formula & space group & case & functional & result & observed \\
\hline
Ni2In-type CaF2 & P63/mmc & - & DFT-r2SCAN & density 3.60 g/cm^3; energy above the convex hull of competing phases 191 meV per atom; atomisation energy per atom 5.33 eV/atom & CaF2 (Fm-3m): cohesive energy 5.35 eV per atom; CaF2 (cubic, Fm-3m): density 3.18 g/cm³ (293 K) \\
Hf2TiSi2 & P4/mbm & (111) surface & DFT-r2SCAN & specific surface energy 2.24 J/m2 & - \\
Cu$_3$ScSe$_3$ (copper scandium selenide) & R$\bar{3}$, No. 148 & - & DFT-r2SCAN & ΔE for the lowest-energy site swap of two unlike atoms 1.32 eV & - \\
spinel ZnSc$_2$O$_4$ & - & - & DFT-HSE06 & calculated E$_g$^dir 4.89 eV & - \\
monoclinic Cu2GeS3 & Cc & - & DFT-HSE06 & total magnetic moment per atom 0.00 μ_B/atom & - \\
BiThTe (bismuth thorium telluride) & P4/nmm, No. 129 & - & r2SCAN+rVV10 & total magnetic moment per atom 0.00 μ_B/atom & - \\
Dy$_3$Rh$_2$Ga$_9$ intermetallic & Immm, No. 71 & - & DFT-r2SCAN & density 8.96 g/cm^3; energy above the convex hull of competing phases 22 meV per atom; DOS at the Fermi level 0.30 per eV per atom & - \\
MgZn2-type ZrTc$_2$ & - & (21$\bar{3}$0) surface & DFT-PBEsol & workfunction 4.10 eV & - \\